{"compound": "BaSiO3", "space_group": "P212121", "system": "temperature: 150", "method": "DFT (r2SCAN)", "κL along the highest-κ direction at 150 K (r2SCAN, BTE) [W/m·K]": 2.71, "average lattice thermal conductivity κL at 150 K without isotope scattering (Boltzmann transport equation, r2SCAN) [W/m·K]": 1.63, "r2SCAN BTE 4ph share of heat-carrying phonon scattering at T = 150 K [%]": 20.3, "cutoff MFP giving half of the total lattice thermal conductivity at 150 K by the BTE with the r2SCAN meta-GGA [nm]": 10.7, "κph,a (150 K, r2SCAN BTE) [W/m·K]": 2.71, "lattice thermal conductivity along the b axis at 150 K (BTE, r2SCAN) [W/m·K]": 1.04}
{"compound": "Suzuki phase CdNa6Cl8", "system": "temperature: 150, grain: 20", "method": "DFT (r2SCAN)", "κL along the highest-κ direction at 150 K (r2SCAN, BTE) [W/m·K]": 3.01, "average lattice thermal conductivity κL at 150 K without isotope scattering (Boltzmann transport equation, r2SCAN) [W/m·K]": 3.06, "r2SCAN BTE 4ph share of heat-carrying phonon scattering at T = 150 K [%]": 8.4, "cutoff MFP giving half of the total lattice thermal conductivity at 150 K by the BTE with the r2SCAN meta-GGA [nm]": 17.6, "κph,a (150 K, r2SCAN BTE) [W/m·K]": 3.01, "lattice thermal conductivity along the b axis at 150 K (BTE, r2SCAN) [W/m·K]": 3.01}
{"compound": "sphalerite-type CdSe", "system": "temperature: 150", "method": "r2SCAN+rVV10", "κL along the highest-κ direction at 150 K (r2SCAN, BTE) [W/m·K]": 18.66, "average lattice thermal conductivity κL at 150 K without isotope scattering (Boltzmann transport equation, r2SCAN) [W/m·K]": 20.67, "r2SCAN BTE 4ph share of heat-carrying phonon scattering at T = 150 K [%]": 29.0, "cutoff MFP giving half of the total lattice thermal conductivity at 150 K by the BTE with the r2SCAN meta-GGA [nm]": 382.6, "κph,a (150 K, r2SCAN BTE) [W/m·K]": 18.66, "lattice thermal conductivity along the b axis at 150 K (BTE, r2SCAN) [W/m·K]": 18.66}